When the removal of one surface atom as LaF3(g) on initially bare hexagonal La2O3(0001), after replacing 1.7 O per nm² by 2 F each (1.20 nm² cell) is calculated with HSE06//r²SCAN+rVV10 (remark: not checked against measurements; an upper bound), the E$_{rem}$, lowest value among the sites found, any ligands sourced from the surface is 5.34 eV.